Calculated properties

When a vacancy–sulfur defect pair (VC–SC) in 4H-carborundum (on the hexagonal site of C and the quasi-cubic site of C, net spin 1 μB at charge +3 and 0 μB at charge +2) is calculated with DD-r2SCAN (remark: the pair isn't bound at some charges; such values missed their lab check), the lattice relaxation energy in charge state +3, starting from the relaxed structure of charge state +2 is 0.59 eV, the Huang–Rhys factor on the q = +3 potential energy surface, starting from the q = +2 structure is 12, the effective harmonic phonon energy of the q = +3 potential energy curve in the +3/+2 configuration coordinate diagram is 43 meV, the lattice relaxation energy in charge state +2, starting from the relaxed structure of charge state +3 is 0.60 eV, the Huang–Rhys factor on the q = +2 potential energy surface, starting from the q = +3 structure is 12 and the effective harmonic phonon energy of the q = +2 potential energy curve in the +3/+2 configuration coordinate diagram is 46 meV.

We ran DD-r2SCAN on gallium-site rhodium (RhGa) in 3C-gallium monophosphide (net spin 2 μB at charge 0 and 3 μB at charge -1, in a metastable form at charge 0) (remark: such values missed their lab check) and found that its lattice relaxation energy in charge state 0, starting from the relaxed structure of charge state -1 is 0.17 eV, its Huang–Rhys factor on the q = 0 potential energy surface, starting from the q = -1 structure is 8.0, its effective harmonic phonon energy of the q = 0 potential energy curve in the 0/-1 configuration coordinate diagram is 19 meV, its lattice relaxation energy in charge state -1, starting from the relaxed structure of charge state 0 is 0.18 eV, its Huang–Rhys factor on the q = -1 potential energy surface, starting from the q = 0 structure is 8.2 and its effective harmonic phonon energy of the q = -1 potential energy curve in the 0/-1 configuration coordinate diagram is 20 meV.

When a silicon–platinum defect pair (Si(i)–Pt(Si)) in elemental silicon-I (net spin 1 μB at charge +1 and 0 μB at charge 0) is calculated with HISS (remark: it has rearranged away from the named sites; such values missed their lab check), the lattice relaxation energy in charge state +1, starting from the relaxed structure of charge state 0 is 0.14 eV, the Huang–Rhys factor on the q = +1 potential energy surface, starting from the q = 0 structure is 7.8, the effective harmonic phonon energy of the q = +1 potential energy curve in the +1/0 configuration coordinate diagram is 18 meV, the lattice relaxation energy in charge state 0, starting from the relaxed structure of charge state +1 is 0.17 eV, the Huang–Rhys factor on the q = 0 potential energy surface, starting from the q = +1 structure is 9.5 and the effective harmonic phonon energy of the q = 0 potential energy curve in the +1/0 configuration coordinate diagram is 18 meV.

We ran DFT-r2SCAN on hafnium-site aluminum (AlHf) in ordered Hf0.5Zr0.5O2 (space group Pc, monoclinic) (net spin 2 μB at charge +1 and 1 μB at charge 0) (remark: the same atoms are lower as another defect; one charge would lose its carrier to a band; from an extrapolated curve; such values missed their lab check) and found that its lattice relaxation energy in charge state +1, starting from the relaxed structure of charge state 0 is 0.79 eV and its Huang–Rhys factor on the q = +1 potential energy surface, starting from the q = 0 structure is 29.

When hydrogen in an interstitial position (H(i)) in zinc blende cadmium(II) telluride (net spin 1 μB at charge 0 and 0 μB at charge -1) is calculated with DFT-HSE06 (remark: one charge is never the lowest (negative U); such values missed their lab check), the lattice relaxation energy in charge state 0, starting from the relaxed structure of charge state -1 is 0.75 eV.

When Ag on In's site in bixbyite In2O3 (space group Ia-3) (on the In site with 6 O neighbours at a mean 2.18 Å, net spin 0 μB at charge +2 and 1 μB at charge +1) is calculated with DFT-r2SCAN (remark: such values missed their lab check), the lattice relaxation energy in charge state +2, starting from the relaxed structure of charge state +1 is 0.60 eV, the Huang–Rhys factor on the q = +2 potential energy surface, starting from the q = +1 structure is 13, the effective harmonic phonon energy of the q = +2 potential energy curve in the +2/+1 configuration coordinate diagram is 38 meV, the lattice relaxation energy in charge state +1, starting from the relaxed structure of charge state +2 is 0.76 eV, the Huang–Rhys factor on the q = +1 potential energy surface, starting from the q = +2 structure is 18 and the effective harmonic phonon energy of the q = +1 potential energy curve in the +2/+1 configuration coordinate diagram is 35 meV.

We ran DD-r2SCAN on Al on Y's site in cubic Y2O3 (space group Ia-3) (on the Y site with 6 O neighbours at a mean 2.28 Å, net spin 0 μB at charge 0 and 1 μB at charge -1) (remark: such values missed their lab check) and found that its lattice relaxation energy in charge state 0, starting from the relaxed structure of charge state -1 is 1.35 eV, its Huang–Rhys factor on the q = 0 potential energy surface, starting from the q = -1 structure is 35, its effective harmonic phonon energy of the q = 0 potential energy curve in the 0/-1 configuration coordinate diagram is 34 meV and its effective harmonic phonon energy of the q = -1 potential energy curve in the 0/-1 configuration coordinate diagram is 34 meV.

When zinc-site vanadium in wurtzite zinc monoxide (space group P63mc, hexagonal) (net spin 1 μB at charge +2 and 2 μB at charge +1) is calculated with DD-r2SCAN (remark: such values missed their lab check), the lattice relaxation energy in charge state +2, starting from the relaxed structure of charge state +1 is 1.17 eV, the Huang–Rhys factor on the q = +2 potential energy surface, starting from the q = +1 structure is 20, the effective harmonic phonon energy of the q = +2 potential energy curve in the +2/+1 configuration coordinate diagram is 56 meV, the lattice relaxation energy in charge state +1, starting from the relaxed structure of charge state +2 is 1.22 eV, the Huang–Rhys factor on the q = +1 potential energy surface, starting from the q = +2 structure is 22 and the effective harmonic phonon energy of the q = +1 potential energy curve in the +2/+1 configuration coordinate diagram is 53 meV.

We ran HISS on an antimony-on-gallium antisite (SbGa) in zinc blende gallium(III) antimonide (net spin 0 μB at charge +2 and 1 μB at charge +1) (remark: such values missed their lab check) and found that its lattice relaxation energy in charge state +2, starting from the relaxed structure of charge state +1 is 0.10 eV, its Huang–Rhys factor on the q = +2 potential energy surface, starting from the q = +1 structure is 6.7, its effective harmonic phonon energy of the q = +2 potential energy curve in the +2/+1 configuration coordinate diagram is 14 meV, its lattice relaxation energy in charge state +1, starting from the relaxed structure of charge state +2 is 0.10 eV, its Huang–Rhys factor on the q = +1 potential energy surface, starting from the q = +2 structure is 6.7 and its effective harmonic phonon energy of the q = +1 potential energy curve in the +2/+1 configuration coordinate diagram is 14 meV.

When a tungsten–tin defect pair (WIn–SnIn) in indium gallium zinc oxide (InGaZnO4) (space group P2/m, monoclinic) (with its cations ordered, on the In site with 6 O neighbours at a mean 2.19 Å and the In site with 6 O neighbours at a mean 2.19 Å, net spin 1 μB at charge +3 and 2 μB at charge +2, in a metastable form at charge +3) is calculated with DD-r2SCAN (remark: the pair isn't bound at some charges; such values missed their lab check), the lattice relaxation energy in charge state +3, starting from the relaxed structure of charge state +2 is 1.05 eV, the Huang–Rhys factor on the q = +3 potential energy surface, starting from the q = +2 structure is 25, the effective harmonic phonon energy of the q = +3 potential energy curve in the +3/+2 configuration coordinate diagram is 36 meV, the lattice relaxation energy in charge state +2, starting from the relaxed structure of charge state +3 is 1.09 eV, the Huang–Rhys factor on the q = +2 potential energy surface, starting from the q = +3 structure is 27 and the effective harmonic phonon energy of the q = +2 potential energy curve in the +3/+2 configuration coordinate diagram is 35 meV.

We ran DD-r2SCAN on a hydrogen–vacancy defect pair (H(i)–V(O)) in monoclinic hafnium(IV) oxide (on the O site with 3 Hf neighbours at a mean 2.08 Å, net spin 0 μB at charge +3 and 1 μB at charge +2) (remark: one charge is never the lowest (negative U); the pair isn't bound at some charges; such values missed their lab check) and found that its lattice relaxation energy in charge state +3, starting from the relaxed structure of charge state +2 is 1.31 eV, its Huang–Rhys factor on the q = +3 potential energy surface, starting from the q = +2 structure is 44, its effective harmonic phonon energy of the q = +3 potential energy curve in the +3/+2 configuration coordinate diagram is 25 meV, its lattice relaxation energy in charge state +2, starting from the relaxed structure of charge state +3 is 1.31 eV, its Huang–Rhys factor on the q = +2 potential energy surface, starting from the q = +3 structure is 43 and its effective harmonic phonon energy of the q = +2 potential energy curve in the +3/+2 configuration coordinate diagram is 26 meV.

We ran HISS on Zn on Ga's site in β-Ga2O3 (space group C2/m) (on the Ga site with 4 O neighbours at a mean 1.84 Å, net spin 2 μB at charge +1 and 1 μB at charge 0, in a metastable form at charge 0) (remark: such values missed their lab check) and found that its lattice relaxation energy in charge state +1, starting from the relaxed structure of charge state 0 is 1.28 eV, its Huang–Rhys factor on the q = +1 potential energy surface, starting from the q = 0 structure is 34, its effective harmonic phonon energy of the q = +1 potential energy curve in the +1/0 configuration coordinate diagram is 32 meV, its lattice relaxation energy in charge state 0, starting from the relaxed structure of charge state +1 is 1.50 eV, its Huang–Rhys factor on the q = 0 potential energy surface, starting from the q = +1 structure is 35 and its effective harmonic phonon energy of the q = 0 potential energy curve in the +1/0 configuration coordinate diagram is 38 meV.

When N on O's site in α-Al2O3 (space group R-3c) (net spin 0 μB at charge +1 and 1 μB at charge 0) is calculated with DFT-r2SCAN (remark: the spin is unsure; a lower electronic state was found; such values missed their lab check), the lattice relaxation energy in charge state +1, starting from the relaxed structure of charge state 0 is 1.14 eV and the lattice relaxation energy in charge state 0, starting from the relaxed structure of charge state +1 is 4.54 eV.

We ran DD-r2SCAN on N on O's site in monoclinic ZrO2 (space group P21/c) (on the O site with 3 Zr neighbours at a mean 2.09 Å, net spin 0 μB at charge +5 and 1 μB at charge +4) (remark: it has rearranged away from the named sites; such values missed their lab check) and found that its lattice relaxation energy in charge state +5, starting from the relaxed structure of charge state +4 is 1.39 eV, its Huang–Rhys factor on the q = +5 potential energy surface, starting from the q = +4 structure is 29, its effective harmonic phonon energy of the q = +5 potential energy curve in the +5/+4 configuration coordinate diagram is 43 meV, its lattice relaxation energy in charge state +4, starting from the relaxed structure of charge state +5 is 1.47 eV, its Huang–Rhys factor on the q = +4 potential energy surface, starting from the q = +5 structure is 29 and its effective harmonic phonon energy of the q = +4 potential energy curve in the +5/+4 configuration coordinate diagram is 46 meV.

We ran HISS on gallium-site gold (AuGa) in zinc blende gallium monoarsenide (net spin 1 μB at charge -1 and 0 μB at charge -2) (remark: such values missed their lab check) and found that its lattice relaxation energy in charge state -1, starting from the relaxed structure of charge state -2 is 0.13 eV, its Huang–Rhys factor on the q = -1 potential energy surface, starting from the q = -2 structure is 9.5, its effective harmonic phonon energy of the q = -1 potential energy curve in the -1/-2 configuration coordinate diagram is 13 meV, its lattice relaxation energy in charge state -2, starting from the relaxed structure of charge state -1 is 0.14 eV, its Huang–Rhys factor on the q = -2 potential energy surface, starting from the q = -1 structure is 9.6 and its effective harmonic phonon energy of the q = -2 potential energy curve in the -1/-2 configuration coordinate diagram is 13 meV.

We ran DD-r2SCAN on a vacancy–carbon defect pair (VO–CSi) in alpha-quartz silicon(IV) oxide (space group P3221, trigonal) (net spin 0 μB at charge 0 and 1 μB at charge -1, in a metastable form at charge 0) (remark: it has rearranged away from the named sites; such values missed their lab check) and found that its lattice relaxation energy in charge state 0, starting from the relaxed structure of charge state -1 is 1.69 eV, its Huang–Rhys factor on the q = 0 potential energy surface, starting from the q = -1 structure is 42, its effective harmonic phonon energy of the q = 0 potential energy curve in the 0/-1 configuration coordinate diagram is 35 meV, its lattice relaxation energy in charge state -1, starting from the relaxed structure of charge state 0 is 1.77 eV, its Huang–Rhys factor on the q = -1 potential energy surface, starting from the q = 0 structure is 38 and its effective harmonic phonon energy of the q = -1 potential energy curve in the 0/-1 configuration coordinate diagram is 41 meV.